Calculated properties

formula & system & theory & remark & result \\
\hline
amorphous gallium-zinc oxide (1:5 Ga:Zn) & Zn atom (bonded to 4 O; 3.85 Å from the defect) at an O vacancy (charge 0; the missing O was bonded to 4 Zn; nearest metals Zn at 1.6 Å, Zn at 1.7 Å, Zn at 1.9 Å, Zn at 2.4 Å and Zn at 3.1 Å) & r²SCAN & not checked against measurements; a learned potential made the glass; with the core hole its sign may differ & initial-state Zn 1s binding-energy shift (relative to its element's mean in the defect-free film) -0.33 eV; initial-state Zn 1s binding-energy shift (relative to the same atom without the defect) -0.25 eV \\
amorphous In-Ga-Zn oxide (In:Ga:Zn = 3:2:1) & Zn atom (neighbours O at 1.98, 1.98, 1.99, 2.05 and 2.29 Å; nearest metal Ga at 2.93 Å), defect-free, quenched sample 5 & r²SCAN & not checked against measurements; a learned potential made the glass & initial-state Zn 1s binding-energy shift (relative to its element's mean in the defect-free film) -0.18 eV \\
InGaZnO$_4$ in the amorphous phase & Zn atom (bonded to 3 O; to 4 O without the defect; 1.70 Å from the defect) at an O vacancy with one H 3.5 Å away (charge -1; as H on metal; the missing O was bonded to 3 In and 1 Zn; the metals nearest to the vacant site are Zn at 1.5 Å, Zn at 1.7 Å, Zn at 1.8 Å, Zn at 2.4 Å and Zn at 3.2 Å) & r²SCAN & not checked against measurements; a learned potential made the glass; metals trap two of the electrons, and in HSE06 such forms are almost never as stable as charge +1; includes a lasting rearrangement of the glass; without the cell's charged background, about 0.2 eV higher per unit of positive charge; with the core hole its sign may differ & initial-state Zn 1s binding-energy shift (relative to its element's mean in the defect-free film) 0.63 eV; initial-state Zn 1s binding-energy shift (relative to the same atom without the defect) 0.70 eV \\
amorphous indium-zinc oxide (1:3 In:Zn) & Zn atom (with a share of the trapped electrons; neighbours O at 1.98, 2.06 and 2.15 Å; nearest metal Zn at 2.44 Å; 1.75 Å from the defect) at an O vacancy with one H 3.7 Å away (charge -1; as H on metal; the missing O was bonded to 4 Zn; the metals nearest to the vacant site are Zn at 1.3 Å, Zn at 1.7 Å, Zn at 1.7 Å, Zn at 2.8 Å and In at 3.3 Å) & r²SCAN & not checked against measurements; a learned potential made the glass; it may ionize in a larger cell; metals trap two of the electrons, and in HSE06 such forms are almost never as stable as charge +1; includes a lasting rearrangement of the glass; without the cell's charged background, about 0.2 eV higher per unit of positive charge; with the core hole its sign may differ & initial-state Zn 1s binding-energy shift (relative to its element's mean in the defect-free film) 0.51 eV; initial-state Zn 1s binding-energy shift (relative to the same atom without the defect) 0.42 eV \\